Computed values

MACE-MPA-0 (machine-learned potential) run on Li2MnSnS4 in I-42m finished: incompressibility = 41 GPa
MACE-MPA-0 (machine-learned potential) run on SnSiO4 in P21 finished: incompressibility = 32 GPa
PBE+D3(BJ) run on half-Heusler MgCuSn finished: incompressibility = 67 GPa
PET-OMAD-S (machine-learned potential) run on Pb5Ge7 in P3 finished: incompressibility = 43 GPa